DFT results

## rock-salt MgO with 2 Be for Mg in 16 formula units, one quasi-random cell, (111) film at 0% biaxial strain, space group Cm
r²SCAN+rVV10 results
remark: not checked against measurements
relative contribution of O orbitals to the VB edge: 0.97
fraction of O character at the bottom of the conduction band: 0.50
fraction of Mg character at the bottom of the conduction band: 0.39
fraction of Be character at the bottom of the conduction band: 0.11

## MoOBr adsorbed on Mo(111)
detailed balance with unit sticking on rev-vdW-DF2 results
remark: this method missed its lab check on binding energies
desorption rate constant at 200 °C, log10(k/s⁻¹): -55.2
desorption rate constant at 300 °C, log10(k/s⁻¹): -42.3
desorption rate constant at 400 °C, log10(k/s⁻¹): -33.3

## the gas-phase reaction Hf(CH3)2Cp2 + SiH(OSiH3)3 → Hf(Si(OSiH3)3)(CH3)2Cp + CpH, second reactant: a molecular model of a hydride; surface modeled: silica
PBE0-D3(BJ)//ωB97X-D3(BJ) results
remark: not checked against measurements
ΔH_rxn at 298 K: 197.1 kJ mol⁻¹

## SiO₂(101) surface (α-cristobalite) bearing 4.9 OH/nm² as single silanols, reaction O-HfBr3* + NH3 → O-HfBr2(NH2)* + HBr (co-reactant's ligand exchange; following O-H* + HfBr4 → O-HfBr3* + HBr; the grafted Hf is bonded to one O and one OH of the surface), periodic surface cell, 1.63 nm²
transition-state theory on HSE06-D3(BJ)//r²SCAN+rVV10 results
remark: r2SCAN+rVV10 missed its lab check on barriers; the products lie above the transition state
log10 of the gas-surface reaction rate in s⁻¹ per free site at a reactant gas pressure of 1 Torr and 300 °C: -3.3
log10 of the gas-surface reaction rate in s⁻¹ per free site at a reactant gas pressure of 1 Torr and 400 °C: -2.6
log10[k(100 °C)/s⁻¹], starting from the adsorbed state: -9.7
log10[k(200 °C)/s⁻¹], starting from the adsorbed state: -5.0
log10[k(300 °C)/s⁻¹], starting from the adsorbed state: -2.0
log10[k(400 °C)/s⁻¹], starting from the adsorbed state: 0.1

## Pca2₁ ZrO₂ with 6.25% Ge on the cation sites, film orientation (111), biaxial strain -2%, alloy model: one Zr₃₀Ge₂O₆₄ SQS, domain state: single, tensor axes: 1 = long axis, 3 = P direction from the fluorite reference
r²SCAN+rVV10 results
remark: not checked against measurements
second-order elastic constant C11: 355 GPa
second-order elastic constant C22: 377 GPa
second-order elastic constant C33: 378 GPa
second-order elastic constant C23: 129 GPa
second-order elastic constant C13: 117 GPa
second-order elastic constant C12: 143 GPa

## surface reaction COH_ads → OH_ads + C_ads at the Al/Ir-terminated (110) surface of IrAl
harmonic transition-state theory on RPBE//rev-vdW-DF2 results
log₁₀ of the forward rate constant k_f (s⁻¹) at 200 °C: 1.6
log₁₀ of the forward rate constant k_f (s⁻¹) at 300 °C: 3.6
log₁₀ of the forward rate constant k_f (s⁻¹) at 400 °C: 4.9
log10 of the site-normalized backward rate constant in s⁻¹ at unit coverages, 300 °C: 11.0

## amorphous indium gallium oxide with an atomic In:Ga ratio of 1:5, O atom (bonded to 2 In and 2 Ga at 1.95 to 2.28 Å), melt-quench model no. 1, without defects
r²SCAN results
remark: such values missed their lab check; a learned potential made the glass; the sign means little, as η is near 1
¹⁷O quadrupole coupling constant (C_Q): 1.95 MHz
quadrupolar asymmetry: 0.97

## wurtzite AlN with 8.33% Zn and 8.33% Hf on the cation sublattice, (0001) epitaxial film, -2% biaxial strain, alloy modeled by one Al₄₀Zn₄Hf₄N₄₈ SQS
r²SCAN+rVV10 results
remark: this method missed its lab check
optical dielectric constant normal to the c-axis: 4.59
ε_∞ parallel to c: 4.90